[HSE] MgPb2Sn2S5 in Imm2, on the lattice of MgPb2Sn2Se5 (remark: doubtful: the cells may differ in a second way, such as a distortion that only some of them made, so their differences needn't come from the stated change): calculated minimum direct band gap = 1.249 eV
[r²SCAN] sphalerite ZnTe, uniaxially strained by +1.6% along [111]: energy difference ΔE with respect to the unstrained lattice = 1.861 meV/atom, axial stress under uniaxial loading (tensile positive) = 1.306 GPa
[TPSS] AlSrF₆ in Fm3̄m, cell parameters taken from CaAlF₆: near-Fermi-level density of states (DOS, window half-width ≈ 0.2 eV) = 1.524 states/eV per atom
[GGA-PBEsol] SnSi₃O₈ in P1: enthalpy of formation = -2.45 eV atom⁻¹